DFT results

| formula | space group | case | functional | remark | result | expt. |
|---|---|---|---|---|---|---|
| CoSn2 | I4/mcm | Sb substituting for Sn, 6.25% Sb | r2SCAN+rVV10 | - | density of states within about 0.4 eV of the Fermi level 0.477 states/eV per atom | - |
| Sr2La6LiMg3 | I4mm | - | mBEEF | - | density of states within about 0.4 eV of the Fermi level 1.222 states/eV per atom | - |
| Ni6AuZn5 | P2/m | neutral Zn monovacancy (next to 8 Ni and 4 Zn), calculated in a cell of 24 atoms | optB86b-vdW | - | density of states within about 0.4 eV of the Fermi level 0.633 states/eV per atom | - |
| V3Al | P4/mmm | substitutional Cr impurity at the vanadium site (9-fold site), 1 out of 24 | DFT (PBEsol) | - | density of states within about 0.4 eV of the Fermi level 0.892 states/eV per atom | - |
| LiRhZn | Pm | - | hybrid DFT (HSE06) | - | density of states within about 0.4 eV of the Fermi level 0.288 states/eV per atom | - |
| TaRh | Pmma | substitutional Zr impurity at the Ta site (site 1 of 2), 1 out of 12 | r2SCAN+SOC | - | density of states within about 0.4 eV of the Fermi level 0.808 states/eV per atom | - |
| CoAl | P213 | - | DFT (PBEsol) | - | density of states within about 0.4 eV of the Fermi level 0.951 states/eV per atom; shear modulus (Hill average) 92.29 GPa; Young's modulus (Hill average) 236.3 GPa; elastic constant C11 316.9 GPa; elastic constant C12 110.0 GPa; elastic constant C44 85.53 GPa | CoAl (B2, Pm-3m): Young's modulus = 294 GPa |
| HfZr2TiSi8 | Amm2 | - | hybrid DFT (HSE06) | - | density of states within about 0.4 eV of the Fermi level 0.213 states/eV per atom | - |
| DyNi4Cd | F-43m | La substituting for Dy, 1 in 4 | DFT (r2SCAN) | not the ground state | density of states within about 0.4 eV of the Fermi level 0.947 states/eV per atom; spin polarisation near the Fermi level -37.71 %; net spin moment of the cell 17.56 μB; largest spin moment on one atom 4.878 μB | - |
| HfZrCr4 | F-43m | substitutional Ti impurity at the Hf site, 1 out of 4 | DFT (PBEsol) | - | density of states within about 0.4 eV of the Fermi level 0.786 states/eV per atom | - |
| PtZn3 | Pmmn | - | DFT (PBEsol) | - | density of states within about 0.4 eV of the Fermi level 0.272 states/eV per atom | - |
| Ca4GeP | P4/mmm | substitutional Cd impurity at the Ca site, 1 out of 16 | TASK | - | density of states within about 0.4 eV of the Fermi level 0.350 states/eV per atom | - |